KNaTl2O2 (Cm) by SevenNet-l3i5 (machine-learned potential) → mean atomic volume 23 Å³ per atom